Task: estimate the r2SCAN ΔSCF on r2SCAN+rVV10 geometries result for a C atom (in C2H5; bonded to 2 H and C, and to Si of the surface) of reacted GaEt3 (split into C4H10Ga (on O) and C2H5 (on Si)) on SiO₂ (amorphous, dried, strained and exposed Si, free OH: 1.4/nm²) (coverage = 0.69/nm2) (remark: its lab check passed, but had no case like this; one small patch, and a learned potential made the glass; the surface is metastable, as it has a lower form; other products may be lower).
Answer: core-level C 1s binding energy (from the vacuum level of the adsorbate-free surface, calibrated to one measured line) 290.32 eV

Q: What does HSE06 on r2SCAN+rVV10 geometries give for zinc blende Al₀.₆₇Sc₀.₃₃N co-doped with 4.17% Ca and 4.17% Si on the cation sites (stress-free, Al₂₈Sc₁₆Si₂Ca₂N₄₈ SQS supercell, one configuration) (remark: not checked against measurements)?
A: The highest filled level relative to the wurtzite phase's (aligned at the anions) is 0.13 eV and the lowest empty level relative to the wurtzite phase's (aligned at the anions) is -0.50 eV.

Task: estimate the r2SCAN with semicore states result for an O atom (bonded to 4 In at 2.14 to 2.23 Å) (the lower in coupling of 2 such) in amorphous In₂O₃ (pristine, quenched model 3) (remark: such values missed their lab check; a learned potential made the glass).
Answer: quadrupole coupling C_Q of ¹⁷O -1.77 MHz

Q: What does DFT (LDA) give for anatase-phase TiO₂ with 1 Zn substituted for Ti and 1 O atom removed in a cell of 8 formula units (Cm symmetry, lowest in energy of the configurations tested, zero-stress cell, axes as in ideal anatase (a ≤ b), single domain at constant strain and 0 K) (remark: the same calculation in r2SCAN+rVV10 missed its lab check; the cell is polar, so this may be a frozen ferroelectric's response)?
A: The lowest principal static permittivity is 22.5, the middle principal static permittivity is 33.3 and the highest principal static permittivity is 63.3.

Task: estimate the LAK on r2SCAN geometries result for a Zn atom (bonded to 4 O; to 5 O without the defect; 2.02 Å from the defect) at an O vacancy (charge +2; the missing O was bonded to 1 Ga and 3 Zn; nearest metals Ga at 1.8 Å, Zn at 2.0 Å, Zn at 2.2 Å, Zn at 2.7 Å and In at 3.6 Å) in amorphous In-Ga-Zn oxide (In:Ga:Zn = 2:1:2) (remark: such values missed their lab check; a learned potential made the glass).
Answer: quadrupole coupling C_Q of ⁶⁷Zn 12.2 MHz

Task: estimate the r2SCAN-D4/SMD//B3LYP-D4 result for the aqueous oxidation of the Si-Si bond of SiH2(OH)-SiH2CH3 (a cluster model of carbon-doped silicon) by peracetic acid (1 M etchant, +3 explicit H2O, multi-step oxidation) (remark: this method missed its lab check; the change with temperature is unreliable).
Answer: log10 of the Eyring rate per bond in s⁻¹ (80 °C, 1 mol/L of etchant) 2.2

Q: What does r2SCAN on r2SCAN+rVV10 geometries give for Si in place of Al at the 180° domain wall on (10-10) in wurtzite AlN (the zigzag inversion boundary IDB*, at -2% biaxial strain across the polar axis, charge +1, one defect per 92 Å² of wall, wall moving held flat) (remark: not checked against measurements; uncorrected for its images' field, which can attract the wall)?
A: The barrier for the wall to step through the defect (easier direction) is 4.261 eV, the barrier for the wall to step through the defect (harder direction) is 4.383 eV, the highest overall climb for the wall to pass the defect (easier direction) is 4.272 eV and the highest overall climb for the wall to pass the defect (harder direction) is 4.383 eV.

Task: estimate the ωB97M-V without VV10//ωB97X-D3(BJ) result for gaseous Ba(OH) (name: hydroxobarium) (remark: not checked against measurements).
Answer: mean static electronic polarizability 39.9 Å³

Task: estimate the binary-encounter-Bethe (BEB) theory on Hartree-Fock orbitals with an ωB97M-V threshold result for gaseous CaF2 (name: calcium difluoride) (remark: not checked against measurements).
Answer: peak total electron-impact ionization cross section 5.24 Å² and electron energy at the peak of the ionization cross section 95 eV

Task: estimate the r2SCAN+rVV10 result for the etch step *AlBr + *Br → AlBr2(g) (the Al is an adatom, and takes Br from the terrace) on NiAl(110) with 1.1 bromine atoms per square nanometre on the terrace (in-plane supercell area: 0.92 nm2) (remark: the open-shell product is less sure).
Answer: zero-point correction to the reaction energy (to the separated products) -0.03 eV

Q: What does ωB97M(2) with measured sublimation enthalpies and rev-vdW-DF2's formation energy of the solid give for the reaction Rh(Me-amd)(CO)2(g) + 2 SiH2I2(g) → RhSi(s) + SiI4(g) + CH3CHNCH3(g) + HCN(g) + 2 CO(g) + 5/2 H2(g) (Me-amd: N,N'-dimethylacetamidinate) (remark: the same calculation in ωB97M-V missed its lab check)?
A: The reaction enthalpy at 298 K is 0.22 eV.

Q: What does DFT-r2SCAN give for an In atom (bonded to 6 O; 3.96 Å from the defect) at an O vacancy holding one H (charge -1; as H on metal; the missing O was bonded to 3 In and 1 Zn; nearest metals In at 1.9 Å, In at 2.2 Å, In at 2.2 Å, In at 2.4 Å and Zn at 2.9 Å) in amorphous InGaZnO_x (In/Ga/Zn molar ratio 4/2/3) (remark: not checked against measurements; a learned potential made the glass; it may ionize in a larger cell; metals trap two of the electrons, and in HSE06 such forms are almost never as stable as charge +1; without the cell's charged background, about 0.2 eV higher per unit of positive charge; with the core hole its sign may differ)?
A: The initial-state In 1s binding-energy shift (relative to its element's mean in the defect-free film) is -0.07 eV and the initial-state In 1s binding-energy shift (relative to the same atom without the defect) is -0.10 eV.

Task: estimate the transition-state theory on r2SCAN+rVV10 result for the reaction O-H* + Ru(dmbd)(CO)3 → O-Ru(CO)3(dmbd·H)* (Ru(dmbd)(CO)3 = tricarbonyl(2,3-dimethylbutadiene)ruthenium) on a-Al₂O₃ (7.2 OH/nm²) (1.11 nm² surface unit cell, gas-phase pressure of 10 Pa) (remark: this method missed its lab check on sticking probabilities; a lower path may exist; one patch of a glass that a learned potential made; the slab has a lower form; with estimated vibrations).
Answer: log10 of the prefactor of the reaction from the adsorbed state in s⁻¹ (250 °C) 12.7 and log10 of the rate constant of the reaction from the adsorbed state in s⁻¹ (250 °C) 1.1

Q: What does HSE06 on r2SCAN+rVV10 geometries give for a free-standing (01-11) film of 3 cation layers cut from hexagonal (P-3m1) La2O3 (bare slab, Miller indices for a 3.9 × 3.9 × 6.1 Å cell) (remark: this method missed its lab check; the k-mesh can miss a band edge)?
A: The ionisation energy (from the bulk band edge, mean of both faces) is 5.60 eV.

Task: estimate the PBE0-D3(BJ)//ωB97X-D3(BJ) result for the gas-phase electron-impact dissociative ionization CFI₃ + e⁻ → F⁺ + CI₃ + 2e⁻.
Answer: thermochemical threshold energy at 0 K 21.51 eV

Task: estimate the scalar-relativistic r2SCAN result for the isolated neutral Mg–Mg diatomic system (lowest-energy state found, with respect to the isolated atoms) (remark: not checked against measurements).
Answer: interaction energy (2.4 Å apart) 0.996 eV, interaction energy (2.6 Å apart) 0.461 eV, interaction energy (2.8 Å apart) 0.153 eV, interaction energy (3 Å apart) -0.012 eV and interaction energy (3.25 Å apart) -0.103 eV

Task: estimate the rev-vdW-DF2 result for the step TiI* + H* → Ti* + HI* on the N/Ti-terminated TiN(100) surface (remark: this method missed its lab check; no saddle, and the path may rise further; the top lies below the separated reactants or products).
Answer: energy of the proposed path's top above the separately adsorbed reactants 1.85 eV

Q: What does PBEsol ΔSCF on r2SCAN+rVV10 geometries give for a Cl atom (bonded to Ge of the surface) of reacted ClF3 (split into Cl (on Ge) and 3 × F (on Ge)) on clean Ge(100)-p(2×2) with buckled dimers (coverage = 0.78/nm2) (remark: not checked against measurements; other products may be lower)?
A: The core-level Cl 2p3/2 binding-energy shift (relative to Cl bonded to 3 F in gaseous ClF3) is -9.53 eV.

Task: estimate the r2SCAN ΔSCF result for the metal atom (of those within 4 Å) whose 1s level changes most at interstitial H (charge +1) in low-density a-InGaZnO₄ (ρ = 5.53 g/cm³) (remark: not checked against measurements; a learned potential made the glass; without the cell's charged background, about 0.2 eV higher per unit of positive charge; some sites include a lasting rearrangement of the glass).
Answer: core-level Ga 2p binding-energy shift (relative to its element's mean in the defect-free film, mean over 10 sites where that is Ga) 0.27 eV, core-level Ga 2p binding-energy shift (relative to its element's mean in the defect-free film, lowest of 10 sites where that is Ga) -0.13 eV, core-level Ga 2p binding-energy shift (relative to its element's mean in the defect-free film, highest of 10 sites where that is Ga) 0.72 eV, core-level In 3d binding-energy shift (relative to its element's mean in the defect-free film, mean over 11 sites where that is In) 0.23 eV, core-level In 3d binding-energy shift (relative to its element's mean in the defect-free film, lowest of 11 sites where that is In) -0.28 eV and core-level In 3d binding-energy shift (relative to its element's mean in the defect-free film, highest of 11 sites where that is In) 0.70 eV

Q: What does transition-state theory on r2SCAN+rVV10 give for bis(2,4-dimethylpentadienyl)ruthenium adsorbed on a full inhibitor layer of acetic acid (bound by AcOH + NH2* → C2H3O2* + NH3; 4.3 per nm²) on amorphous Si3N4 with 4.3 NH2 and 4.3 NH per nm² (1.16 nm² cell) (remark: not checked against measurements; one patch of a glass that a learned potential made; the slab has a lower form; with estimated vibrations)?
A: The Arrhenius activation energy of molecular desorption (250 °C) is 0.70 eV, the log10 of the prefactor of molecular desorption in s⁻¹ (250 °C) is 18.9, the log10 of the rate constant of molecular desorption in s⁻¹ (150 °C) is 10.6 and the log10 of the rate constant of molecular desorption in s⁻¹ (250 °C) is 12.2.

Task: estimate the B2GP-PLYP-D3(BJ)//ωB97X-D3(BJ) result for the gas-phase dissociative electron attachment e⁻ + PHBr2 → PBr2 + H⁻ (remark: not checked against measurements).
Answer: thermochemical threshold energy at 0 K 2.44 eV

Task: estimate the DD-r2SCAN result for a v(Si) center in 4H-silicon carbide [P6₃mc] (charge-state-specific ground-state geometry) (remark: its two charges lie on unlike sites or axes; not checked against measurements).
Answer: transition level above valence band (-1/-2) 2.60 eV, pressure coefficient of the transition level's height above the valence band (-1/-2) 7 meV/GPa and pressure coefficient of the transition level's depth below the conduction band (-1/-2) -4 meV/GPa

Q: What does r2SCAN+rVV10//rev-vdW-DF2 give for the step in which adsorbed CoCl₂ and adsorbed H react to give adsorbed CoCl and adsorbed HCl on Co/Si-terminated CoSi₂(110) (remark: this method puts whole depositions too far uphill)?
A: The reaction energy (each species adsorbed separately) is 0.31 eV.

Q: What does scalar-relativistic Hartree-Fock give for the beryllium–barium neutral-atom pair in isolation (lowest-energy state found, with respect to the isolated atoms) (remark: not checked against measurements)?
A: The interaction energy (1.5 Å apart) is 10.88 eV, the interaction energy (1.6 Å apart) is 7.962 eV, the interaction energy (1.8 Å apart) is 4.554 eV, the interaction energy (2 Å apart) is 2.795 eV, the interaction energy (2.2 Å apart) is 1.801 eV and the interaction energy (2.4 Å apart) is 1.252 eV.

Q: What does one-shot HSE06 on r2SCAN+rVV10 orbitals and geometries give for a freestanding (100)-oriented ZrO₂ thin film 6 cation layers thick, cut from the ferroelectric orthorhombic Pca2_1 phase (polar axis ∥ c, uncapped, 1×2 cell, Zr-site Al doping in the surface cation plane, 2 Al and 1 O vacancy per 51 Å²) (remark: the same calculation in r2SCAN+rVV10 missed its lab check; includes the doped film's leaving its phase with the dopants in the middle)?
A: The segregation energy from the film's middle (negative if favorable) is -0.493 eV per Al.

Q: What does r2SCAN+rVV10//rev-vdW-DF2 give for the reaction 1/2 [CoCl2]2(g) + HCHO(g) → Co(s) + CO(g) + 2 HCl(g) (remark: this method missed its lab check, putting depositions too far uphill)?
A: The electronic reaction energy is 0.26 eV, the reaction free energy with each gas at 1 bar (200 °C) is -0.69 eV, the reaction free energy with each gas at 1 bar (300 °C) is -0.85 eV and the reaction free energy with each gas at 1 bar (400 °C) is -1.02 eV.

Q: What does r2SCAN+rVV10 with HSE06 band edges give for a Hf(Sb) center in rhombohedral antimony telluride [R3̄m] (at the chemical-potential limit giving the lowest formation energy, Δμ(Hf) = -2.5 eV, Δμ(Sb) = 0 eV (elemental references)) (remark: an unsure finite-size correction; not checked against measurements)?
A: The formation energy with Fermi level at valence band top (charge +1) is 0.31 eV and the formation energy with Fermi level in mid gap is 0.53 eV.

Q: What does ωB97M-V//ωB97X-D3(BJ) give for the protolytic elimination of CH₃CHCH₂ from Ir(CH₂CHCH₂)(CO)₃ + HI to form IrI(CO)₃ in the gas phase (remark: this method missed its lab check on activation energies; part of the path wasn't followed, so the barrier may be higher)?
A: The activation enthalpy at 298 K (from separated reactants, singlet path) is 31.8 kJ/mol.

Task: estimate the scalar-relativistic LDA result for the tin–barium neutral-atom pair in isolation (lowest-lying state found, classical elastic scattering, repulsive part of the interaction, vs. relative kinetic energy) (remark: not checked against measurements).
Answer: momentum-transfer cross section (at 100 eV) 6.03 Å², momentum-transfer cross section (at 300 eV) 3.77 Å², momentum-transfer cross section (at 1000 eV) 2.11 Å² and momentum-transfer cross section (at 3000 eV) 1.13 Å²

Q: What does r2SCAN + Boltzmann transport with a constant mean free path give for C49 hafnium disilicide [Cmcm] (relaxed using the r2SCAN functional, c the shortest axis and b the longest) (remark: this method missed its lab check; so anisotropic that a polycrystal's value can lie far from the mean)?
A: The apparent carrier density from the size of the mean Hall coefficient at 295 K is 0.388 ×10²² cm⁻³ and the Hall mobility at 295 K per nm of mean free path is 7.23 cm²/(V s).

Task: estimate the transition-state theory on r2SCAN+rVV10 result for tricarbonyl(trimethylenemethane)ruthenium adsorbed on a full inhibitor layer of aniline (bound by aniline → C6H6N* + H*; 2.7 per nm²), less one molecule per cell, on clean NiSi(010) facet (space group No. 62 in the Pnma setting, shortest lattice vector b) (1.13 nm² surface unit cell, gas-phase pressure of 10 Pa) (remark: not checked against measurements; the slab has a lower form; with estimated vibrations).
Answer: log10 of the equilibrium fractional coverage by the intact molecule, ignoring reactions (250 °C) -6.1

Task: estimate the transition-state theory on ωB97M-V//r2SCAN+rVV10 (no better than guessing on published processes) result for the initial uptake of BCl3 with no inhibitor on Si0.5Ge0.5(100)-(2×1), with one Cl on each dimer atom versus amorphous SiO2 with 4.1 OH per nm² (gas-phase precursor at a pressure of 10 Pa) (remark: r2SCAN+rVV10 missed its lab check on sticking probabilities; first steps on ideal surfaces, not a film's selectivity; one patch of a glass that a learned potential made; the limits are for a further step that takes 1 s or no time; the slab has a lower form; this approach missed its lab check on selectivity).
Answer: lower limit of log10 of the uptake rate on Cl-terminated SiGe over that on SiO2 (400 °C) -22.4, lower limit of log10 of the uptake rate on Cl-terminated SiGe over that on SiO2 (500 °C) -21.2, lower limit of log10 of the uptake rate on Cl-terminated SiGe over that on SiO2 (600 °C) -20.2, upper limit of log10 of the uptake rate on Cl-terminated SiGe over that on SiO2 (400 °C) -14.6, upper limit of log10 of the uptake rate on Cl-terminated SiGe over that on SiO2 (500 °C) -12.7 and upper limit of log10 of the uptake rate on Cl-terminated SiGe over that on SiO2 (600 °C) -11.2